At the optB86b-vdW level, the (001) surface of Ni2B in Pnma (9.3 Å film) shows a calculated band gap of 0.00 eV. In experiments on bulk Ni2B (I4/mcm), the band gap is 0 eV (metallic, no gap).
According to r²SCAN, cobalt antimonate in P-31m (remark: not the ground state) has a magnetic moment per atom of 0.33 Bohr magnetons per atom.
According to r²SCAN, Co4 Fe1 Ir1 in Pmmm (remark: not the ground state) has an electronic DOS in a window of about ±0.2 eV centered on the Fermi energy of 0.850 states/eV per atom, a spin polarization P close to the Fermi level of -47.18 % and a maximum local spin moment of 2.816 μB.
At the PBEsol level, a (101) slab of As2 Rh2 Sr1 in I4/mmm (19.1 Å slab) shows a work function Φ of 4.26 eV.